Computed values

crystal & symmetry & system & theory & remark & result \\
\hline
cubic ZrRuZnIn & F-43m & - & r2SCAN & - & density 8.952 g/cm³; average nearest-neighbour interatomic distance 2.821 Å; lattice parameter a 6.514 Å; mean bond length between the Ru site and its 8 nearest neighbours 2.821 Å \\
monoclinic Sr$_{2}$TaNbO$_{7}$ & Cm & biaxially strained by -1.5% in the (001) plane & SevenNet-l3i5 (machine-learned potential) & - & strain-induced change in total energy 2.052 meV atom⁻¹; average of the two in-plane principal stresses (tension taken as positive) -1.224 GPa \\
orthorhombic Ta$_{2}$FeCoPt$_{4}$ & Cmmm & - & vdW-DF-cx & doubtful: it includes the strain energy of another functional's geometry & heat of formation -0.57 eV per atom \\
Cd3S2Te & P63mc & - & r2SCAN & - & heat of formation -0.69 eV per atom \\